DFT results

[PBE0-D3(BJ)//ωB97X-D3(BJ)] e + YBr2(NH2) → Br + YBr(NH2)+ + 2e (dissociative ionization, gas phase) (remark: not checked against measurements): thermodynamic energy threshold E_thr at 0 K = 10.68 eV
[rev-vdW-DF2] ring-C6 adsorbed on Al/Sc-terminated Al3Sc(111), ring-C6: a ring of bare carbon atoms (remark: this method missed its lab check): ΔE_form (ref. CH4(g) and H2(g)) = 9.37 eV
[HSE06 (relaxed in HSE06)] oxygen vacancy in amorphous In–Ga–O (In:Ga = 1:2), structure 1, 180 atoms per cell, E_F = E_C, μ = ½E(O2) (remark: a learned potential made the glass; not checked against measurements; corrected for the glass's own relaxation): formation energy of the energetically most favourable site, charge +2 = 2.14 eV
[LAK on r2SCAN geometries] amorphous InGaZnO4 (cooled at 270 K/ps), O atom (bonded to 2 Ga and 1 Zn; 3.32 Å from the defect) at an O vacancy holding two H (charge +2; as one H on metal and a hydroxyl; the missing O was bonded to 2 In and 2 Ga; nearest metals Ga at 1.8 Å, In at 2.0 Å, Ga at 2.4 Å, In at 2.6 Å and In at 3.7 Å) (remark: such values missed their lab check; a learned potential made the glass): ¹⁷O quadrupole coupling constant (C_Q) = 4.76 MHz
[r2SCAN+rVV10] bare W(110), surface W atom (bonded to 10 W, and to Si and C of the adsorbate; 0.1 Å above the adsorbate-free surface's top heavy atom) beside the adsorbed product of the step SiMe3* → SiMe2* + Me* (earlier: SiMe3(NMe2) dissociates at its bond to NMe2), coverage 0.88 per nm² (remark: the product may have lower forms): smallest bond length d(W–W) = 2.68 Å, W-W bond length (max) = 3.26 Å, surface–adsorbate W–Si bond length = 2.65 Å, surface–adsorbate W–C bond length = 2.69 Å
[harmonic transition-state theory on optB88-vdW//rev-vdW-DF2] dissociation of adsorbed CCHCCHCHCHCO into adsorbed CCHCHCHCCHC and O on Rh(111) (remark: the same calculation in rev-vdW-DF2 missed its lab check on barriers): log₁₀ of the forward rate constant k_f (s⁻¹) at 200 °C = -3.4, log₁₀ of the forward rate constant k_f (s⁻¹) at 300 °C = -0.5, log₁₀ of the forward rate constant k_f (s⁻¹) at 400 °C = 1.5, base-10 logarithm of the per-site reverse rate constant in s⁻¹ at 300 °C and unit coverages = -1.5
[r2SCAN+rVV10] polar orthorhombic (Pca21) Hf0.5Zr0.5O2 with Ca on 3.12% of the cation sites and compensating vacancies on 1.56% of the O sites, clamped to the polar phase's (001) plane at -2% biaxial strain, in its own lowest orientation, one quasi-random Zr16Hf15CaO63 cell: ECN(Ca) = 5.9, average first-shell bond length of Ca = 2.296 Å, ECN(Hf) = 6.7, average first-shell bond length of Hf = 2.126 Å, ECN(Zr) = 6.6, average first-shell bond length of Zr = 2.140 Å
[r2SCAN] Mo3Si (Pm-3n), free-standing 0.67 nm thick (100) film, 5 atomic layers, both faces Mo/Si-terminated, 300 K, current along the more conductive in-plane <100> axis (remark: not checked against measurements): G_ball/W (ΔE_F = -0.2 eV) = 7.99 G₀/nm, G_ball/W (ΔE_F = -0.1 eV) = 8.84 G₀/nm, G_ball/W (ΔE_F = +0.1 eV) = 7.65 G₀/nm, G_ball/W (ΔE_F = +0.2 eV) = 8.16 G₀/nm
[RPBE ΔSCF on r2SCAN+rVV10 geometries] bare TiN(100), surface Ti atom (bonded to 5 N, and to Cl of the adsorbate; 0.1 Å below the adsorbate-free surface's top heavy atom; one of 2 alike) beside reacted SiH2Cl2 (split into ClH2Si (on Ti) and Cl (on Ti)), coverage 0.86 per nm² (remark: its lab check passed, but had no case like this; other products may be lower): XPS chemical shift of Ti 2p3/2 from the substrate component = 0.20 eV
[harmonic transition-state theory on RPBE//rev-vdW-DF2] dissociation of adsorbed CH3C(CH2)CH3 into adsorbed CH3C(CH2)CH2 and H on Mo(110): log₁₀ of the forward rate constant k_f (s⁻¹) at 200 °C = 9.0, log₁₀ of the forward rate constant k_f (s⁻¹) at 300 °C = 9.7, log₁₀ of the forward rate constant k_f (s⁻¹) at 400 °C = 10.2, base-10 logarithm of the per-site reverse rate constant in s⁻¹ at 300 °C and unit coverages = 2.6, log₁₀ of the surface reaction probability per collision from the gas phase at 300 °C = -4.5
[ωB97M-V//r2SCAN+rVV10] fluorinated rutile SnO2(110), with 9.3 F per nm², reaction Sn(acac)3* + F* → Sn vacancy + SnF(acac)3(g) at a top Sn atom (originally bonded to 5 O and 1 F), 1.29 nm² cell (remark: not checked against measurements; a state may be metastable; crowded by its periodic images; sensitive to the slab's thickness): ΔE_des of the etch product = 3.95 eV
[scalar-relativistic r2SCAN] isolated neutral Li–Tc atom pair, lowest electronic state found, classical scattering, repulsive part of the potential, Tc projectile on a stationary Li target, lab-frame energy (remark: not checked against measurements): elastic stopping cross section at 1511 eV = 359 eV Å², elastic stopping cross section at 4532 eV = 568 eV Å², elastic stopping cross section at 15108 eV = 827 eV Å², elastic stopping cross section at 45323 eV = 951 eV Å²
[r2SCAN+rVV10] clean (0001) surface of ruthenium, reaction EtSH → C2H5S* + H* (EtSH = ethanethiol), lateral cell area: 1.01 nm²: Bader charge on the reacting Ru atom in the transition state = -0.03 e, Bader charge on the reacting S atom in the transition state = -0.15 e, Bader charge on the reacting H atom in the transition state = -0.03 e
[PBEsol ΔSCF on HSE06 geometries] SiO2/4H-SiC stack with (0001) and (000-1) interfaces, Si atom (bonded to 3 O at 1.71 to 1.84 Å; 0.0 Å from the defect's centre; 4.7 Å into the amorphous SiO2 from the interface at the Si face (0001) of 4H-SiC) at a Si dangling bond (backed by three O) (charge -1; 4.7 Å into the amorphous SiO2 from the interface at the Si face (0001) of 4H-SiC) in a stack (remark: atoms' shifts narrowly missed their lab check; one small model of the interface; the frozen core made Si's shifts 12% too large in test molecules): Si 2p core-level shift (CLS) referenced to the same atom in the defect-free cell = -2.74 eV, ΔE_B^initial(Si 2p) vs. the same atom without the defect = -2.39 eV, core-hole screening contribution to the Si 2p shift with respect to the same atom in the absence of the defect = -0.35 eV
[LAK + Boltzmann transport with a constant mean free path] LiRuSn4 (I4/mcm), r2SCAN structure (remark: the same calculation in r2SCAN missed its lab check; so anisotropic that a polycrystal's value can lie far from the mean): Hall carrier concentration n_H at 295 K (from the magnitude of the mean R_H) = 0.617 ×10²² cm⁻³, Hall mobility per nanometre of carrier mean free path (T = 295 K) = 4.73 cm²/Vs
[PBEsol on r2SCAN+rVV10 geometries] 8-formula-unit perovskite SrTiO3 cell containing 1 Y and 1 Ta in place of Ti atoms, minimum-energy configuration among those sampled, fully optimized, P1 symmetry, a ≤ b ≤ c in pseudocubic notation (remark: not checked against measurements): a-axis Born effective charge averaged over the Sr atoms = 2.55 e, mean Sr BEC along b = 2.55 e, avg. Sr Born effective charge (BEC, cc component) = 2.54 e, a-axis Born effective charge averaged over the Ti atoms = 6.28 e, mean Ti BEC along b = 6.27 e, avg. Ti Born effective charge (BEC, cc component) = 5.88 e
[r2SCAN+rVV10] amorphous SiO2 with 4.1 OH/nm², bis(ethylcyclopentadienyl)ruthenium adsorbed on a full inhibitor layer of trimethoxy(phenyl)silane (bound by SiPh(OMe)3 + H* → SiC8H11O2* + CH4O; 2.1 per nm²), less one molecule per cell,, lateral cell area: 1.45 nm² (remark: not checked against measurements; one patch of a glass that a learned potential made; the reference layer relaxed to a lower form; the slab has a lower form): molecular E_ads, negative for exothermic adsorption = -0.95 eV
[r2SCAN+rVV10//rev-vdW-DF2] CH3OH adsorbed on the (110) facet of Al3Ti with Al as the terminating layer (remark: the same calculation in rev-vdW-DF2 missed its lab check): adsorbate binding energy (negative = attractive) = -0.77 eV, E_form (ref. CH4(g), H2O(g), H2(g)) = 0.51 eV
[r2SCAN ΔSCF on r2SCAN+rVV10 geometries] pristine copper (111) substrate, surface Cu atom (bonded to 9 Cu, and to O of the adsorbate; 0.1 Å above the adsorbate-free surface's top heavy atom) beside intact adsorbed acetone, areal coverage of 1.14 per square nanometer: Cu 2p3/2 binding energy (referenced to the Fermi level, calibrated to one measured line) = 932.46 eV, XPS chemical shift of Cu 2p3/2 from the substrate component = -0.34 eV, initial-state term of ΔE_B(Cu 2p3/2) relative to the substrate line = -0.29 eV, relaxation contribution to the Cu 2p3/2 chemical shift with respect to the substrate peak = -0.05 eV
[PBE0-D3(BJ)//ωB97X-D3(BJ)] gas-phase dissociative ionization e⁻ + MoO2(NMe2)2 → MoO(NMe2)2 + O⁺ + 2 e⁻ (remark: not checked against measurements): thermodynamic energy threshold E_thr at 0 K = 20.49 eV
[detailed balance with unit sticking on optB88-vdW//rev-vdW-DF2] C2H4* on Si-terminated IrSi(011) (setting with b < a < c) (remark: the same calculation in rev-vdW-DF2 missed its lab check on binding energies): log10 of the desorption rate constant in s⁻¹ at 200 °C = 6.2, log10 of the desorption rate constant in s⁻¹ at 300 °C = 8.1, log10 of the desorption rate constant in s⁻¹ at 400 °C = 9.4
[HSE06] amorphous indium zinc oxide (1:3 In:Zn) with one O replaced by F, site: O, original first shell: 3 Zn at 1.96/1.96/1.99 Å + 1 In at 2.18 Å (remark: a learned potential made the glass; not checked against measurements; one site in one model; may include the glass's own relaxation): E_c − ε(+/−) = -1.57 eV
[harmonic transition-state theory on RPBE//rev-vdW-DF2] the reaction Co(NO)* → Co* + NO* on Co(0001) (remark: a ligand is bound by another atom than usual): log₁₀ of the forward rate constant k_f (s⁻¹) at 200 °C = 12.0, log₁₀ of the forward rate constant k_f (s⁻¹) at 300 °C = 12.2, log₁₀ of the forward rate constant k_f (s⁻¹) at 400 °C = 12.3
[ωB97X-D3(BJ)] gaseous IrCp(CO)(NMe3)⁻, doublet, in loosely held pieces, anion of: carbonyl(cyclopentadienyl)(trimethylamine)iridium: shortest d(Ir–C) = 1.803 Å, Ir-N internuclear distance = 4.248 Å